Computed values

indium monoarsenide (No. 216), Sn_As at the (110) APB, after in-plane rigid-body translation from the ideal configuration, in the -1 charge state by PBEsol on r²SCAN geometries (remark: not checked against measurements; the reference site may not be converged) -> segregation energy at the site closest to the fault plane (negative = bound) -0.475 eV
elemental silicon-I, Ag at a substitutional site (AgSi), q = +1 by HSE06 (remark: rough, as its electronic state depends on the k-points) -> radial distance R of the 4 nearest Si atoms from Ag 2.49 Å
one Ru atom on free-standing graphene with a V$_{1}$ defect (single C vacancy), where the adatom comes to rest by r²SCAN+rVV10 (remark: this method missed its lab check) -> distance from the sheet's mid-plane 1.30 Å
β-phase Si$_{3}$N$_{4}$(0001) with surface group densities of 6.0 nm⁻² (NH$_{2}$) and 6.0 nm⁻² (NH), reaction N-H* + AlMe2Cl → N-AlMeCl* + CH4 (first ligand exchange), surface cell area 1.50 nm² by transition-state theory on rev-vdW-DF2//r²SCAN+rVV10 (remark: r2SCAN+rVV10 missed its lab check on barriers) -> log₁₀ of the rate of crossing the barrier from the gas, per free site, in s⁻¹, at p = 1 Torr and T = 300 °C 1.9, log₁₀ of the rate of crossing the barrier from the gas, per free site, in s⁻¹, at p = 1 Torr and T = 400 °C 1.5, log10 k (s⁻¹) for barrier crossing from the adsorbed state, 100 °C -3.5, log10 k (s⁻¹) for barrier crossing from the adsorbed state, 200 °C 0.0, log10 k (s⁻¹) for barrier crossing from the adsorbed state, 300 °C 2.2, log10 k (s⁻¹) for barrier crossing from the adsorbed state, 400 °C 3.8
amorphous phase of In-Ga-Zn-O with 2:1:1 cation stoichiometry, H atom (of a hydroxyl; nearest O at 0.993 and 1.76 Å; its O has In at 2.24 Å (which has 6 O), In at 2.39 Å (5 O), In at 2.44 Å (6 O)) at interstitial H (charge -1; as a hydroxyl; nearest metals In at 2.5 Å, In at 2.7 Å, Zn at 2.8 Å, Zn at 2.8 Å and In at 2.9 Å) by HSE06 on r²SCAN geometries (remark: such values missed their lab check, which had only other elements; a learned potential made the glass; the structure isn't a minimum in HSE06; metals trap two of the electrons, and in HSE06 such forms are almost never as stable as charge +1; includes a lasting rearrangement of the glass) -> ²H NMR quadrupolar coupling parameter C_Q 0.211 MHz, asymmetry parameter η of the electric field gradient tensor 0.03
Y$_{4}$Co$_{3}$Ga$_{16}$ (No. 123) by r2SCAN -> unit cell dimension a 5.978 Å, cell parameter along the c axis 11.014 Å
wurtzite Al$_{0.75}$Sc$_{0.25}$N with 4.17% Lu on the cation sublattice, zero stress, single Al$_{34}$Sc$_{12}$Lu$_{2}$N$_{48}$ SQS, monodomain state by r²SCAN+rVV10 (remark: not checked against measurements) -> e$_{33}$ 2.26 C/m2, e$_{31}$ -0.72 C/m2, e$_{15}$ -0.28 C/m2, piezoelectric stress constant e$_{31}$,f of a clamped thin film -1.95 C/m2
InGaZnO$_{4}$ (amorphous, low density, 5.53 g/cm³), H atom (neighbours Zn at 1.67 Å (which has 4 O), Zn at 1.72 Å (4 O); nearest O at 2.24 and 2.48 Å) with the most spin in its sphere at interstitial H (charge 0; as H on metal; nearest metals Zn at 1.7 Å, Zn at 1.7 Å, Ga at 3.0 Å, Zn at 3.3 Å and In at 3.4 Å) by LAK on r²SCAN geometries (remark: a learned potential made the glass; the structure isn't a minimum in HSE06; this form is never the stable one in HSE06) -> spin-up minus spin-down s-electron count in the atomic PAW sphere 0.152 electrons